DFT results

When P at the Σ9 (221)[1-10] symmetric tilt grain boundary in fcc Cu (1.3 solute atoms per nm²) is calculated with PBEsol (remark: the same calculation in r2SCAN missed its lab check), the minimum segregation energy over all sites, relative to the most stable bulk Cu site (negative if bound) is -0.58 eV.